Compound & Space group & Case & Method & Remark & net reaction energy per atom removed [eV] \\
\hline
bulk PdCl2 & Pnnm & etch reaction PdCl2(s) + HBr(g) → PdClBr(g) + HCl(g) & rev-vdW-DF2//r²SCAN+rVV10 & only r2SCAN+rVV10 has a lab check's verdict; another spin state is close in energy & 2.39 \\
fluorinated β-Ga$_2$O$_3$(010) with 11.6 F/nm² & - & reaction Ga* + 3 F* + 2 THF(g) → Ga vacancy + GaF3(THF)2(g) at a top Ga atom (originally bonded to 3 F and 2 O), 1.37 nm² supercell & ωB97M-V//r²SCAN+rVV10 & not checked against measurements; the surface is metastable, as it has a lower form & 2.61 \\
HfF4(-111) & - & reaction Hf* + 4 F* + Si(CH3)3(OCH3)(g) → Hf vacancy + HfF3(OCH3)(g) + SiF(CH3)3(g) at a top Hf atom (originally bonded to 6 F), 1.78 nm² cell & ωB97M-V//r²SCAN+rVV10 & r2SCAN+rVV10 missed its lab check on which materials etch & 2.77 \\
AlF$_3$(s) & R-3c & etch reaction AlF3(s) + CF3COOH(g) → AlF2(CF3COO)(g) + HF(g) & HSE06-D3(BJ)//r²SCAN+rVV10 & only r2SCAN+rVV10 has a lab check's verdict & 2.91 \\
bulk MgF2 & P42/mnm & etch reaction MgF2(s) + 2 H(Me2amd)(g) → Mg(Me2amd)2(g) + 2 HF(g) (Me2amd = N,N'-dimethylacetamidinate) & RPBE//r²SCAN+rVV10 & only r2SCAN+rVV10 has a lab check's verdict & 3.48 \\
fluorinated monoclinic HfO2(-111), with 18.3 F per nm² & - & reaction Hf* + 4 F* + 3 Hdmae(g) → Hf vacancy + HfF(dmae)3(g) + 3 HF(g) (dmae = 2-dimethylaminoethoxide) at a top Hf atom (originally bonded to 6 F; already out on the surface, 6.3 Å from its lattice site), in a rebuilt form of the surface, 1.31 nm² cell & rev-vdW-DF2//r²SCAN+rVV10 & r2SCAN+rVV10 missed its lab check on which materials etch; the surface has many rebuilt forms, and lower ones may exist; the surface is metastable, as it has a lower form & 2.09 \\
bulk NiO & Fm-3m & etch reaction NiO(s) + 2 HCl(g) + TMEDA(g) → NiCl2(TMEDA)(g) + H2O(g) (TMEDA = tetramethylethylenediamine) & rev-vdW-DF2//r²SCAN+rVV10 & only r2SCAN+rVV10 has a lab check's verdict & -1.46 \\
bare bixbyite Y2O3(111) & - & reaction Y* + 3 HCl(g) + PEt3(g) → Y vacancy holding 3 H + YCl3(PEt3)(g) at a top Y atom (originally bonded to 5 O), 1.94 nm² cell & r²SCAN+rVV10 & not checked against measurements & -1.81 \\
bulk GaF3 & R-3c & etch reaction GaF3(s) + 2 CO(g) → GaF3(CO)2(g) & ωB97M-V//r²SCAN+rVV10 & only r2SCAN+rVV10 has a lab check's verdict & 1.92 \\
SnF4(001) & - & reaction Sn* + 4 F* + 2 HI(g) → Sn vacancy + SnF2I2(g) + 2 HF(g) at a top Sn atom (originally bonded to 6 F), 1.65 nm² cell & rev-vdW-DF2//r²SCAN+rVV10 & r2SCAN+rVV10 missed its lab check on which materials etch & 1.87 \\
FeCl$_2$(s) & C2/m & etch reaction FeCl2(s) + pyridine(g) → FeCl2(py)(g) (py = pyridine) & RPBE//r²SCAN+rVV10 & only r2SCAN+rVV10 has a lab check's verdict & -0.30 \\
anatase TiO$_2$(101) fluorinated to 10.3 F per nm² & - & reaction Ti* + 4 F* + 2 HI(g) → Ti vacancy + TiF2I2(g) + 2 HF(g) at a top Ti atom (originally bonded to 4 O and 2 F), 1.16 nm² supercell & ωB97M-V//r²SCAN+rVV10 & r2SCAN+rVV10 missed its lab check on which materials etch & 4.36 \\